amorphous phase of InGaZnO4 (270 K/ps quench), H atom (neighbours Ga at 1.57 Å (which has 3 O); nearest O at 2.73 and 2.77 Å) at an O vacancy holding one H (charge +1; as H on metal; the missing O was bonded to 1 In, 1 Ga and 2 Zn; nearest metals Ga at 1.9 Å, Zn at 2.4 Å, Zn at 2.5 Å, In at 2.8 Å and Ga at 3.3 Å) / r2SCAN (remark: such values missed their lab check, which had only other elements; a learned potential made the glass) / quadrupole coupling C_Q of ²H 0.078 MHz / field-gradient asymmetry η 0.02
amorphous HfO2 with 6.7 OH per nm², reaction O-H* + MoCl5 → O-MoCl4* + HCl at a full inhibitor layer of acetylacetone (enol) (bound by Hacac + OH* → C5H7O2* + H2O; 3.3 per nm²), less one molecule per cell,, 1.19 nm² cell, gas at 10 Pa / transition-state theory on HSE06-D3(BJ)//r2SCAN+rVV10 (remark: not checked against measurements; its electronic state is in doubt; one patch of a glass that a learned potential made; with estimated vibrations) / log10 of the net rate per site in s⁻¹, ignoring competing reactions (250 °C) 4.0 / log10 of the net rate per site in s⁻¹, ignoring competing reactions (400 °C) 3.2 / log10 of the net rate per site in s⁻¹, ignoring competing reactions (550 °C) 2.6
α-quartz O2Si, complex of a hafnium-for-silicon substitution and hydrogen in an interstitial position, charge -1, C1 symmetry, local vibrational mode: the 2nd highest of 4 / PBEsol at r2SCAN's lattice / harmonic wavenumber (72-site cell, one k-point) 1425 cm-1
fragmentation of adsorbed CH3NH into CH3 and NH adspecies on Si-terminated CoSi2(111) / r2SCAN+rVV10//rev-vdW-DF2 (remark: the same calculation in rev-vdW-DF2 missed its lab check) / activation barrier from the adsorbed reactant 2.69 eV